DFT results

Q: What does DFT-LDA give for the Zr-Cu-Al compound Zr4CuAl (P4/mmm)?
A: The calculated band gap is 0.00 eV.